DFT results

mBEEF run on Rh7Co [Fm-3m] (remark: not the ground state) finished: DOS near EF (about ±0.2 eV) = 1.102 states/eV per atom, spin polarisation in the vicinity of the Fermi level = -14.97 %, largest atomic spin magnetic moment = 2.330 Bohr magnetons
PET-OMat-S (machine-learned potential) run on GaGdRh [C2/m] (remark: without LO-TO splitting) finished: highest-frequency Γ mode without LO–TO splitting = 246 cm⁻¹
MACE-MPA-0 (machine-learned potential) run on HfPt6Y [P4/mmm] (remark: without LO-TO splitting) finished: highest-frequency Γ mode without LO–TO splitting = 191 cm⁻¹
SevenNet-l3i5 (machine-learned potential) run on CoNi2Ga [P4/mmm] finished: Voigt–Reuss–Hill shear modulus = 67.84 GPa, E_Hill = 181.0 GPa, stiffness matrix element C11 = 219.4 GPa, stiffness matrix element C12 = 160.2 GPa, stiffness matrix element C13 = 157.6 GPa, stiffness matrix element C33 = 248.1 GPa
HSE run on Mg2CdZnTe4 [I-42m], -1% biaxial strain in the (001) plane finished: εzz (z normal to the (001) plane) = 1.240 %
PET-OMat-S (machine-learned potential) run on GaNi3 [I4/mmm] finished: Voigt–Reuss–Hill shear modulus = 70.02 GPa, E_Hill = 186.0 GPa, stiffness matrix element C11 = 249.9 GPa, stiffness matrix element C12 = 131.2 GPa, stiffness matrix element C13 = 161.1 GPa, stiffness matrix element C33 = 219.8 GPa
revTPSS run on MgAu2Al [Fm-3m] finished: volume = 16.5 Å³/atom
vdW-DF-C09 run on BTe [Fmm2] finished: computed electronic band gap = 1.41 eV